## alpha-Al2O3 [R-3c], Hg on Al's site, charge -1
r²SCAN results
remark: such values missed their lab check
initial-state O 1s binding-energy shift from the perfect crystal (mean over 3 atoms 2.1 Å from the defect's centre): -0.48 eV
initial-state O 1s binding-energy shift from the perfect crystal (mean over 3 atoms 2.5 Å from the defect's centre): -1.05 eV
initial-state O 1s binding-energy shift from the perfect crystal (mean over 3 atoms 3.0 Å from the defect's centre): -0.18 eV
initial-state O 1s binding-energy shift from the perfect crystal (mean over 3 atoms 4.2 Å from the defect's centre): -0.64 eV
initial-state O 1s binding-energy shift from the perfect crystal (one atom 4.3 Å from the defect's centre): -0.52 eV

## the reaction 1/2 [RhCl(PF3)2]2(g) + 1/3 NH3(g) → Rh(s) + 2 PF3(g) + 1/6 N2(g) + HCl(g)
CCSD(T) with measured sublimation enthalpies results
reaction enthalpy at 298 K: 1.09 eV

## surface reaction CH3N(C)CH2* + O* ⟶ CH3N(C)CH* + OH* on the Ni(111) slab
harmonic transition-state theory on rev-vdW-DF2 results
remark: this method missed its lab check on barriers
log10 of the forward rate constant in s⁻¹ (200 °C, per site at unit coverages): 0.5
log10 of the forward rate constant in s⁻¹ (300 °C, per site at unit coverages): 2.8
log10 of the forward rate constant in s⁻¹ (400 °C, per site at unit coverages): 4.4
log10 of the backward rate constant in s⁻¹ (300 °C, per site at unit coverages): 4.4

## 4H-silicon carbide, nearest-neighbor C_Si–P_Si pair, 4H polytype, charge +1, C1 symmetry, atom: the defect's C, with 4 C as neighbours
r²SCAN results
on-site force constant (stiffest axis, with all other atoms held): 21.7 eV/Å²
on-site force constant (middle axis, with all other atoms held): 21.5 eV/Å²
on-site force constant (softest axis, with all other atoms held): 19.1 eV/Å²

## dissociative electron capture by gaseous CHFBr2 to give CHFBr⁻ and atomic bromine
CCSD(T)//ωB97X-D3(BJ) results
remark: not checked against measurements
thermochemical threshold energy at 0 K: 1.35 eV

## dehydrated amorphous SiO2 with strained, exposed Si sites and 1.4 free OH/nm², O atom (bonded to H and C; accepting an H bond from O, donating an H bond to O) of intact adsorbed tBuCOOH, coverage 0.69 per nm²
HSE06 ΔSCF on r2SCAN+rVV10 geometries results
remark: not checked against measurements; one small patch, and a learned potential made the glass; the surface is metastable, as it has a lower form; at best metastable, as a reacted form is lower
core-level O 1s binding-energy shift (relative to O bonded to H and C in gaseous tBuCOOH): 0.15 eV

## non-crystalline In-Ga oxide of metal composition In:Ga = 1:2, Ga atom (bonded to 4 O at 1.81 to 1.87 Å), defect-free, quenched sample 2
LAK on r2SCAN geometries results
remark: such values missed their lab check; a learned potential made the glass
quadrupole coupling C_Q of ⁷¹Ga: 16.4 MHz

## 3-atom silver cluster on oxygen-covered Ru(0001) (1/4 monolayer, hcp hollows, 2×2), unreacted with the surface
RPBE results
remark: the same calculation in r2SCAN+rVV10 missed its lab check
energy of the heaped or upright form less the flat-lying form: 0.36 eV

## gas-phase dissociation InCl3(NMe3) → InCl3 + NMe3
r2SCAN-D4//ωB97X-D3(BJ) results
remark: not checked against measurements
bond dissociation energy at 0 K: 1.55 eV

## amorphous InGaZnO4 surface at a coverage of 6.9 OH per nm², surface Ga atom (bonded to 4 O, and to N of the adsorbate; 0.8 Å below the adsorbate-free surface's top heavy atom) beside intact adsorbed Zr(NMe2)4, coverage 0.86 per nm²
r2SCAN+rVV10 results
remark: one small patch, and a learned potential made the glass; the surface is metastable, as it has a lower form; at best metastable, as a reacted form is lower
shortest bond length Ga-O: 1.86 Å
longest bond length Ga-O: 1.98 Å
bond length Ga-N (to the adsorbate): 2.00 Å

## Si0.5Ge0.5(100)-(2×1), with one H on each dimer atom, etch step (*Si)2(*SiH)Ge(OH) + H2O(g) → (*Si)(*SiH)Ge(OH)2 + *SiH (H2O breaking the Ge-Si back bond), at the Ge that starts bonded to O at 1.81, Si at 2.40, Si at 2.42 and Si at 2.46 Å, whose 2.42 Å bond breaks, 1.22 nm² cell
rev-vdW-DF2//r2SCAN+rVV10 results
remark: not checked against measurements; one random arrangement of the alloy
adsorption energy before reaction (negative if bound): -0.45 eV
reaction energy (from the separated reactants to the product): 0.30 eV

## CHNH* → HCN* + H* on the Si-terminated Mo3Si(110) surface
harmonic transition-state theory on optB88-vdW//rev-vdW-DF2 results
remark: the same calculation in rev-vdW-DF2 missed its lab check on barriers
log10 of the forward rate constant in s⁻¹ (200 °C): 0.3
log10 of the forward rate constant in s⁻¹ (300 °C): 2.6
log10 of the forward rate constant in s⁻¹ (400 °C): 4.3
log10 of the backward rate constant in s⁻¹ (300 °C, per site at unit coverages): 5.2